{"compound": "CsCl-type LiAg", "space_group": "Pm-3m", "system": "+2% biaxial strain in the (110) plane, other dimensions held", "method": "r2SCAN meta-GGA", "remark": "without LO-TO splitting", "highest optical phonon frequency at Γ [cm⁻¹]": 314}
{"compound": "AgHgS", "space_group": "Cmcm", "method": "DFT (PBEsol)", "mass density [g cm⁻³]": 7.816, "average nearest-neighbour interatomic distance [Å]": 2.496, "unit-cell edge length a [Å]": 4.525, "cell parameter along the b axis [Å]": 8.945, "c-axis length [Å]": 7.150, "average Hg-site bond length (3 nearest neighbors) [Å]": 2.817}